DFT results

With rev-vdW-DF2, we obtain for cleavage of Ti(C₂H₄)I₃* into TiI₃* and C₂H₄* on γ-TiAl(110) terminated by Al a Ti-C distance in the transition state (breaking bond) of 3.88 Å, a magnitude of the transition state's imaginary frequency (rigid slab) of 39 cm-1, a net Bader charge on the adsorbate in the transition state of -2.06 e and a zero-point correction to the forward barrier of -0.02 eV.

Calculations on the reaction Ti(N(CH3)2)2(CH3)Cl* → Ti(N(CH3)2)2Cl* + CH3* on Al-terminated Al3Ti(110) with rev-vdW-DF2 yield a Ti-C distance in the transition state (breaking bond) of 3.38 Å, a magnitude of the transition state's imaginary frequency (rigid slab) of 47 cm-1, a net Bader charge on the adsorbate in the transition state of -1.62 e and a zero-point correction to the forward barrier of -0.03 eV.

With rev-vdW-DF2, we obtain for the reaction Ti(Cp)* → Ti* + (Cp)* on N/Ti-terminated TiN(100) (remark: the saddle has no imaginary mode on a rigid slab) a Ti-C distance in the transition state (breaking bond) of 2.90 Å, a net Bader charge on the adsorbate in the transition state of 0.17 e and a zero-point correction to the forward barrier of -0.07 eV.